{"compound": "magnesium cadmium zinc selenide MgCdZnSe₃", "space_group": "No. 44", "system": "Fe atom occupying a Zn lattice site, 1 out of 5", "method": "DFT (PBEsol)", "substitution energy E_sub [eV]": 1.7}